r2SCAN+rVV10 with HSE06 band edges run on Cmce BaSiN₂(010)/F4̄3m AlP(110) heterostructure finished: valence band step from the substrate to the film = 1.31 eV, conduction band step from the substrate to the film = 3.19 eV
r2SCAN+rVV10 with HSE06 band edges run on F4̄3m ZnTe(110)/P4̄m2 InGaSb₂(100) [zincblende (110)] heterostructure, fit 3 (remark: this method missed its lab check) finished: valence band step from the substrate to the film = -0.78 eV, conduction band step from the substrate to the film = 1.14 eV
r2SCAN+rVV10 with HSE06 band edges run on Fm-3m SrF2(111) on P-3m1 Ge2As2Te5(0001) finished: valence band step from the substrate to the film = -4.57 eV, conduction band step from the substrate to the film = 4.05 eV
r2SCAN+rVV10 with HSE06 band edges run on F4̄3m BN(110)/R3̄m CsICl₂(112̄0) heterostructure finished: valence band step from the substrate to the film = -1.48 eV, conduction band step from the substrate to the film = 1.10 eV
r2SCAN+rVV10 with HSE06 band edges run on F4̄3m BP(110)/R3c ZnSnO₃(112̄0) heterostructure finished: valence band step from the substrate to the film = 2.73 eV, conduction band step from the substrate to the film = 1.54 eV
HSE06 run on F4̄3m CdSe(110)/P4̄m2 InGaAs₂(112) [zincblende (110)] heterostructure, fit 2 (remark: not checked against measurements) finished: valence band step from the substrate to the film = -0.96 eV, conduction band step from the substrate to the film = -0.16 eV
r2SCAN+rVV10 with HSE06 band edges run on I4̄2m Cu₂ZnSiTe₄(001)/Cmcm SnSe(010) heterostructure finished: valence band step from the substrate to the film = 0.00 eV, conduction band step from the substrate to the film = 0.39 eV
r2SCAN+rVV10 with HSE06 band edges run on Cmc2₁ SrBi₂Ta₂O₉(110)/Fdd2 PdF₄(110) heterostructure finished: valence band step from the substrate to the film = 0.66 eV, conduction band step from the substrate to the film = 1.44 eV
r2SCAN+rVV10 with HSE06 band edges run on Cmcm InPO₄(010)/Pmn2₁ Ag₃PS₄(110) heterostructure finished: valence band step from the substrate to the film = -4.18 eV, conduction band step from the substrate to the film = -1.95 eV
r2SCAN+rVV10 with HSE06 band edges run on R3c BiFeO₃(112̄0)/P4₂/mnm SnO₂(100) heterostructure finished: valence band step from the substrate to the film = 0.91 eV, conduction band step from the substrate to the film = 1.43 eV
r2SCAN+rVV10 with HSE06 band edges run on I-42d MgGeP2(001) on F-43m BeTe(100), fit 2 (remark: not checked against measurements) finished: valence band step from the substrate to the film = -0.74 eV, conduction band step from the substrate to the film = -1.04 eV
r2SCAN+rVV10 with HSE06 band edges run on Pca2₁ Bi₂MoO₆(100)/P2₁/c La₂Si₂O₇(011) heterostructure finished: valence band step from the substrate to the film = 0.21 eV, conduction band step from the substrate to the film = -3.69 eV